PET-OMat-S (machine-learned potential) gives TaIr2 [I41/amd] a heat of formation of -0.65 eV per atom. optB88-vdW predicts that a sheet of Hf2Pt2S3Se5 [Cm] (1 layer) (remark: doubtful: it includes the strain energy of another functional's geometry) has a heat of formation of -0.81 eV per atom. vdW-DF-cx gives Mg4In2AsPN8 [Pm] a heat of formation of -0.76 eV per atom. optB88-vdW gives a 2D form of Cu2CrS4 [I-42m] (1-layer) (remark: doubtful: it includes the strain energy of another functional's geometry) a heat of formation of -0.39 eV per atom. r²SCAN predicts that Cu3Se2Cl2 [I213] has a heat of formation of -0.28 eV per atom. MS0 gives Sc2NiIn [P4/mmm] (remark: doubtful: it includes the strain energy of another functional's geometry) a heat of formation of -0.53 eV per atom. BEEF-vdW predicts that La2MnNiO6 [P21/c] (remark: doubtful: it includes the strain energy of another functional's geometry) has a heat of formation of -2.54 eV per atom. MS2 predicts that Hf2ZrPt3Al3 [Amm2] has a heat of formation of -1.05 eV per atom.